[LDA] fcc Rh, at 6 gigapascals: density of states within about 0.2 eV of the Fermi level = 1.184 states/eV per atom, mean Fermi velocity = 6.570 10⁵ m/s
[AM05] La3Ag in P63/mmc, at 3 GPa: density of states within about 0.2 eV of the Fermi level = 1.165 states/eV per atom